Computed values

interstitial H near the interface of nitrided SiO2 on 4H-SiC(11-20), 6.8 Å into the 4H-SiC from interface 2, bonded to 1 C at charge +1, bonded to 4 Si at charge -1 | HISS (remark: one site in one model; the same calculation in HSE06 missed its lab check) | Et − Ev (+1/-1), 4H-SiC: 2.15 eV